DFT results

| Formula | Space group | System | Theory | Remark | Result |
|---|---|---|---|---|---|
| tantalum(IV) carbide (TaC) | Fm-3m, no. 225 | isolated 0.45 nm thick (100) slab, 2-layer slab at 300 K, current in the [011] direction | RPBE on rescaled r2SCAN geometries | not checked against measurements | ballistic conductance per width 6.14 G₀/nm; ballistic conductance per cross-sectional area 1.06 ×10¹⁵ S/m²; ratio to the bulk's ballistic conductance per area 1.00; ratio to the bulk's conductivity (at the same constant relaxation time) 0.809 |
| Pd2Al3 | P-3m1 | free-standing 0.84 nm thick (11-20) film, 4 atomic layers, 300 K, current along [0001] | r2SCAN | not checked against measurements | ballistic conductance per width (Fermi level shifted by -0.2 eV) 6.85 G₀/nm; ballistic conductance per width (Fermi level shifted by -0.1 eV) 6.57 G₀/nm; ballistic conductance per width (Fermi level shifted by +0.1 eV) 6.50 G₀/nm; ballistic conductance per width (Fermi level shifted by +0.2 eV) 6.19 G₀/nm |
| platinum dialuminide (PtAl₂) | Fm-3m, no. 225 | isolated 2.29 nm thick (110) slab, 11-layer slab at 300 K, current in the [001] direction | RPBE on rescaled r2SCAN geometries | not checked against measurements | ballistic conductance per width 20.3 G₀/nm; ballistic conductance per cross-sectional area 0.678 ×10¹⁵ S/m²; ratio to the bulk's ballistic conductance per area 0.754; ratio to the bulk's conductivity (at the same constant relaxation time) 0.536 |
| rhenium (Re) | P6₃/mmc, no. 194 | isolated 0.63 nm thick (10-11) slab, conduction along [1-210] at 300 K, 6 layers of atoms, each face ending in Re and cut 0.35 Å above the layer beneath | r2SCAN | not checked against measurements | ballistic conductance per width (Fermi level shifted by -0.2 eV) 10.1 G₀/nm; ballistic conductance per width (Fermi level shifted by -0.1 eV) 10.4 G₀/nm; ballistic conductance per width (Fermi level shifted by +0.1 eV) 11.1 G₀/nm; ballistic conductance per width (Fermi level shifted by +0.2 eV) 11.5 G₀/nm |
| Os₂Al₃ | I4/mmm, no. 139 | isolated 1.42 nm thick (001) slab, 10-atomic-layer slab, both surfaces Al-terminated, unrelaxed spacing of 1.26 Å to the subsurface Os layer, T = 300 K, transport along [110] | PBEsol + non-self-consistent spin-orbit coupling on rescaled r2SCAN geometries | not checked against measurements | ballistic conductance per width (Fermi level shifted by -0.2 eV) 13.3 G₀/nm; ballistic conductance per width (Fermi level shifted by -0.1 eV) 10.5 G₀/nm; ballistic conductance per width (Fermi level shifted by +0.1 eV) 8.05 G₀/nm; ballistic conductance per width (Fermi level shifted by +0.2 eV) 7.07 G₀/nm |
| diplatinum silicide (Pt₂Si) | I4/mmm, no. 139 | isolated 1.83 nm thick (112) slab, 9-layer slab at 300 K, current in the [1-10] direction | r2SCAN | not checked against measurements | ballistic conductance per width (Fermi level shifted by -0.2 eV) 7.87 G₀/nm; ballistic conductance per width (Fermi level shifted by -0.1 eV) 7.91 G₀/nm; ballistic conductance per width (Fermi level shifted by +0.1 eV) 8.87 G₀/nm; ballistic conductance per width (Fermi level shifted by +0.2 eV) 9.25 G₀/nm |
| HfN | Fm-3m | free-standing 1.13 nm thick (100) film, 5 atomic layers, 300 K, current along [001] | PBEsol on rescaled r2SCAN geometries | not checked against measurements | ballistic conductance per width (Fermi level shifted by -0.2 eV) 13.4 G₀/nm; ballistic conductance per width (Fermi level shifted by -0.1 eV) 13.6 G₀/nm; ballistic conductance per width (Fermi level shifted by +0.1 eV) 13.2 G₀/nm; ballistic conductance per width (Fermi level shifted by +0.2 eV) 13.5 G₀/nm |
| triniobium aluminide (Nb₃Al) | Pm-3n, no. 223 | isolated 0.72 nm thick (100) slab, 5 atomic planes ending in Al/Nb at each surface, along whichever <100> direction in the film plane conducts better, 300 K | PBEsol on rescaled r2SCAN geometries | not checked against measurements; functionals differ widely on its moments | ballistic conductance per width (Fermi level shifted by -0.2 eV) 7.44 G₀/nm; ballistic conductance per width (Fermi level shifted by -0.1 eV) 7.26 G₀/nm; ballistic conductance per width (Fermi level shifted by +0.1 eV) 3.71 G₀/nm; ballistic conductance per width (Fermi level shifted by +0.2 eV) 3.20 G₀/nm |
| PtAl | P2₁3, no. 198 | isolated 1.22 nm thick (100) slab, 10 atomic planes, top and bottom Al/Pt-terminated and truncated 0.92 Å above the next Al/Pt plane, ordered N adatoms on the top face at a coverage of 4.2 nm⁻², 300 K, in-plane transport along the better-conducting <100> axis | RPBE on rescaled r2SCAN geometries | not checked against measurements | ballistic conductance per width 3.81 G₀/nm; ballistic conductance per cross-sectional area 0.239 ×10¹⁵ S/m²; ratio to the bulk's ballistic conductance per area 1.03; ratio to the bulk's conductivity (at the same constant relaxation time) 0.860; ratio to the clean film's ballistic conductance (along the same crystal direction) 0.730 |
| niobium disilicide (NbSi₂) | P6₂22, no. 180 | isolated 1.62 nm thick (10-10) slab, 23 atomic planes thick, silicon outermost on each side, initially 0.66 Å from the silicon plane beneath, conduction along [0001] at 300 K | PBEsol on rescaled r2SCAN geometries | not checked against measurements | ballistic conductance per width (Fermi level shifted by -0.2 eV) 4.74 G₀/nm; ballistic conductance per width (Fermi level shifted by -0.1 eV) 4.64 G₀/nm; ballistic conductance per width (Fermi level shifted by +0.1 eV) 5.19 G₀/nm; ballistic conductance per width (Fermi level shifted by +0.2 eV) 4.40 G₀/nm |
| IrAl | Pm-3m, no. 221 | isolated 5.08 nm thick (110) slab, 24-layer slab at 300 K, current in the [1-10] direction | r2SCAN | not checked against measurements | ballistic conductance per width 16.6 G₀/nm; ballistic conductance per cross-sectional area 0.253 ×10¹⁵ S/m²; ratio to the bulk's ballistic conductance per area 0.825; ratio to the bulk's conductivity (at the same constant relaxation time) 0.644 |
| niobium monoarsenide (NbAs) | I4₁md, no. 109 | isolated 2.95 nm thick (001) slab, 20 atomic planes, different top and bottom terminations (top: Nb), ordered array of 8.3 N adatoms per nm² on the upper surface, at 300 K, current flow in the better-conducting in-plane ⟨100⟩ direction | PBEsol on rescaled r2SCAN geometries | not checked against measurements | ballistic conductance per width (Fermi level shifted by -0.2 eV) 13.2 G₀/nm; ballistic conductance per width (Fermi level shifted by -0.1 eV) 12.2 G₀/nm; ballistic conductance per width (Fermi level shifted by +0.1 eV) 6.21 G₀/nm; ballistic conductance per width (Fermi level shifted by +0.2 eV) 6.43 G₀/nm |